{"compound": "perovskite potassium nickel trifluoride", "system": "-0.75% biaxial strain parallel to (001)", "method": "DFT-PBEsol", "remark": "not the ground state", "largest spin moment on one atom [μB]": 1.725, "experiment": "unstrained KNiF3 (perovskite, Pm-3m): ordered moment 1.9 μB (for Ni, neutron diffraction)"}